First-principles data

[r2SCAN+U] hexagonal CuFeLu2O5 [P-6m2]: stabilisation energy of spiral magnetic order with respect to the lowest-energy collinear order = 10.3 meV per magnetic atom, spin-spiral rotation angle per unit length = 724 ° per nm
[r2SCAN+U+rVV10] orthorhombic BMnO4Pb [Pnma]: magnetic moment = 0.57 μ_B/atom
[r2SCAN] Mn6ZnGeN2 [Pmmn]: magnetic moment = 0.00 μ_B/atom
[r2SCAN] orthorhombic CuF6Pd2 [Pbca]: calculated band-gap energy = 1.37 eV
[GW (G0W0@r2SCAN)] monoclinic Br2I2RbTl [C2/c]: calculated band-gap energy = 3.45 eV
[the learned potential PET-MAD, at its own relaxed structure and not DFT's] TiCu2Sb2 [R-3m]: volume after relaxation with a machine learning potential = 19.62 A^3/atom, ML-potential energy of formation for structures optimised with the same potential = -0.225 eV atom⁻¹, energy relative to competing phases from a machine-learning potential at its own optimized geometries = 28 meV per atom
[r2SCAN+rVV10] CsTl2Fe3O6 [P321]: modulus of rigidity (G) = 24 GPa, Young's modulus E = 63 GPa
[r2SCAN] cubic B6Co12Ni10Pt [Fm-3m]: largest local moment = 1.70 Bohr magnetons, saturation magnetization = 0.92 T, absolute spin polarisation at the Fermi level = 66 %, energy gain of the FM state over the most stable alternative spin configuration = 74 meV per magnetic atom
[r2SCAN+U] FeSi2O6 [C2]: modulus of rigidity (G) = 23 GPa, Young's modulus E = 55 GPa
[r2SCAN+rVV10] orthorhombic HfO7Ta2 [Pnma]: density = 8.92 g/cm³, energy relative to the most stable decomposition products = 22 meV per atom, cohesive energy = 7.66 eV atom⁻¹
[HSE06] tetragonal KNiO2 [P41212]: calculated direct band gap = 3.33 eV, density = 3.49 g/cm³
[r2SCAN] orthorhombic Ga2O6TiZn [I212121]: volume = 10.8 A^3/atom
[r2SCAN+rVV10] Ti2PN [R-3m]: magnetic moment = 0.00 μ_B/atom
[r2SCAN+U] Ni2PtO4 [Imma]: density = 8.14 g/cm³, energy relative to the most stable decomposition products = 42 meV per atom
[r2SCAN with independent particles and HSE06's gap, at 157 nm] rhombohedral F6MgSi [R-3], gap: HSE06, wavelength: 157, thickness: 500: refractive index at 157 nm (for photon energies below the direct gap) = 1.42, birefringence Δn at 157 nm for a photon energy below the direct gap = 0.001
[r2SCAN] trigonal Fe2Li2O9Ru2 [P3c1]: K0 = 169 GPa
[r2SCAN+rVV10] monoclinic Cu2N4SiSn3 [Pm]: magnetic moment = 0.00 μ_B/atom
[r2SCAN] tetragonal AlLiPd2 [I4/mmm], (213)-oriented surface: electron work function = 3.94 eV
[r2SCAN+rVV10] VNi3P3 [Pmmn]: heat of formation = -0.55 eV atom⁻¹
[r2SCAN] orthorhombic Ag2O3Si [P212121], non-spin-polarized: density = 6.01 g/cm³, cohesive energy = 4.73 eV atom⁻¹ [experimental value: Ag2O3Si (orthorhombic, P212121): density 6070 kg/m³]
[r2SCANh] monoclinic Ca2FeLaMnNb2O12Sr [Cc]: largest local moment = 4.08 Bohr magnetons, saturation magnetization = 0.00 T, energy gain of the FM state over the most stable alternative spin configuration = -119 meV per magnetic atom
[G0W0@HSE06 with spin-orbit coupling] orthorhombic AuClTe2 [Cmcm], start: HSE06: energy margin of the class assignment at the G0W0 level = 0.15 eV, E_inv (G0W0, negative for inverted bands) = -0.15 eV, lasting inversion energy E_inv at the G_0W_0 level = -0.15 eV
[r2SCAN+rVV10] orthorhombic P3V2 [Cmcm]: density = 4.68 g/cm³, cohesive energy = 4.80 eV atom⁻¹, total density of states (TDOS) at EF = 0.292 per eV per atom
[r2SCAN] tetragonal Ba3O7Ru2 [I4/mmm] (remark: the magnetic order is undecided): largest local moment = 1.14 Bohr magnetons, saturation magnetization = 0.28 T, absolute spin polarisation at the Fermi level = 77 %, energy gain of the FM state over the most stable alternative spin configuration = 1 meV per magnetic atom